Computed values

Compound & Space group & Case & Theory & C K-edge E$_0$ (first inflection, FCH) [eV] & Energy of the first absorption maximum at the carbon K edge in the full-core-hole (FCH) approximation [eV] & Absorption cross-section at the first C K-edge peak with a full core hole [Mb] & Energy of the strongest C K-edge peak (full core hole) [eV] \\
\hline
ScBC & P6$_3$/mmc, #194 & element: C, hole: whole & r2SCAN, with a whole hole & 284.9 & 285.5 & 1.532 & 289.0 \\